With constrained RPA (on PBEsol's bands without spin), we obtain for CuLi2F4 in Cmce an on-site Coulomb repulsion U in the frontier d bands from constrained RPA of 4.6 eV, a constrained-RPA Hund's rule coupling in the frontier d manifold of 0.57 eV, a cRPA U/W ratio of the frontier d bands of 2.56 and an ion-to-ion electron-transfer cost over the orbitals' spread due to hopping of 2.39.